r²SCAN+rVV10 predicts that LaBi3 (space group Pm-3m) has an absorption of a small sphere in water (400 to 700 nm) of 12 μm²/μm³ and an absorption of a small sphere in water (700 to 1350 nm) of 3.5 μm²/μm³.

r2SCAN meta-GGA gives Hf3Ru (space group #71) an absorption of a small sphere in water (400 to 700 nm) of 13 μm²/μm³ and an absorption of a small sphere in water (700 to 1350 nm) of 4.9 μm²/μm³.

r2SCAN meta-GGA predicts that CuPTi (space group #62) has an absorption of a small sphere in water (400 to 700 nm) of 14 μm²/μm³ and an absorption of a small sphere in water (700 to 1350 nm) of 5.6 μm²/μm³.

r²SCAN+rVV10 predicts that CoTiSe4 (space group P2/m) has an absorption of a small sphere in water (400 to 700 nm) of 14 μm²/μm³ and an absorption of a small sphere in water (700 to 1350 nm) of 5.3 μm²/μm³.

r2SCAN meta-GGA predicts that Mo3Ni (space group #65) has an absorption of a small sphere in water (400 to 700 nm) of 8.9 μm²/μm³ and an absorption of a small sphere in water (700 to 1350 nm) of 3.4 μm²/μm³.

r2SCAN meta-GGA predicts that Ba2AuZn3Al4 (space group P-4m2) has an absorption of a small sphere in water (400 to 700 nm) of 18 μm²/μm³ and an absorption of a small sphere in water (700 to 1350 nm) of 6.6 μm²/μm³.

r2SCAN meta-GGA gives PdZnAl (space group I4mm) an absorption of a small sphere in water (400 to 700 nm) of 18 μm²/μm³ and an absorption of a small sphere in water (700 to 1350 nm) of 5.2 μm²/μm³.

r2SCAN meta-GGA predicts that Al4Ce (space group #139) has an absorption of a small sphere in water (400 to 700 nm) of 10 μm²/μm³ and an absorption of a small sphere in water (700 to 1350 nm) of 4.7 μm²/μm³.